Computed values

- CuBa2P2O8, thin film exposing the (001) face, approximately 13 Å thick: EV93 (remark: not the ground state) magnetic moment 0.08 μB/atom
- NbMoN (niobium molybdenum nitride) (space group P4/nmm), Vac_Nb[0], 24-atom supercell: mBEEF density of states within about 0.4 eV of the Fermi level 0.369 states/eV per atom
- ordered Al0.5Ga0.5BiO4 (space group Immm): MACE-MPA-0 (machine-learned potential) formation energy -1.59 eV/atom
- ordered CuSnAs1.5Sb0.5 (space group C2): PET-OMat-S (machine-learned potential) formation energy 0.01 eV/atom
- intermetallic MgRh2, thin film exposing the (10-10) face, approximately 13 Å thick: vdW-DF-C09 density of states within about 0.2 eV of the Fermi level 0.867 states/eV per atom
- MoVTe4 (space group P-3m1), neutral Te vacancy (site 4 of 4), 36-atom cell, from the pure elements: r2SCAN (remark: doubtful: it includes the strain energy of another functional's geometry) formation energy 1.79 eV
- intermetallic HfZrCu3(001) (space group Cmcm), film 8.4 angstroms in thickness: PBEsol calculated band gap 0.00 eV
- ScRh2CoC (space group P4/mmm), Cu substituting for Rh, 1 in 12: r2SCAN density of states within about 0.4 eV of the Fermi level 0.424 states/eV per atom
- intermetallic AuAl (space group P4/nmm), Vac_Al[0], 32-atom host supercell, Al-rich regime: r2SCAN formation energy 0.48 eV
- Pd6BBi2 (space group Fm-3m), (111) surface, 19.3 Å film: vdW-DF2 work function 4.85 eV
- intermetallic Ni7Cu2(11-20) (space group P-31m), film 8.5 angstroms in thickness: PBEsol density of states within about 0.2 eV of the Fermi level 1.547 states/eV per atom, spin polarisation near the Fermi level -73.81 %, largest spin moment on one atom 0.703 μB
- Y2Ru3CoSi4 (yttrium ruthenium cobalt silicide) (space group P-4m2): WC density of states within about 0.4 eV of the Fermi level 0.491 states/eV per atom